crystal; space group; functional; result; experiment
Ge5Si3C6; Cm; r²SCAN; "unit-cell edge length a 23.69 angstrom; b lattice parameter 3.258 angstrom; c-axis length 4.741 angstrom"; -
RhAsS; P213; HSE; "unit-cell edge length a 5.765 angstrom; theoretical density 7.278 g/cm³; mean NN distance 2.316 angstrom; mean separation ⟨d⟩ between rhodium and its 6 closest neighbors 2.412 angstrom"; RhAsS (pyrite-type derivative): density = 7.22 g/cm³ (298 K, X-ray density)